Task: estimate the r2SCAN result for an In atom (with a share of the trapped electrons; neighbours O at 2.10, 2.19 and 2.23 Å; nearest metal Zn at 2.65 Å; 2.6 Å from the defect) at interstitial H (charge -1; as a hydroxyl; nearest metals Ga at 2.4 Å, In at 2.6 Å, In at 2.6 Å, Zn at 3.0 Å and Ga at 3.2 Å) in InGaZnO<sub>4</sub> (amorphous, quench rate = 270 K/ps) (remark: a learned potential made the glass; it may ionize in a larger cell; metals trap two of the electrons, and in HSE06 such forms are almost never as stable as charge +1; includes a lasting rearrangement of the glass).
Answer: gain ΔN<sub>s</sub> in sphere-integrated s-state occupation, referenced to the same atom in the defect-free system 0.22